First-principles data

compound	symmetry	method	remark	mean density of states in a window of roughly ±0.2 eV centred on EF [states/eV per atom]	mean Fermi speed [10⁵ m/s]
cubic WAl3	Pm-3m, No. 221	HISS+SOC	doubtful: the k-mesh, or the interpolation on it, may be too coarse	0.667	3.952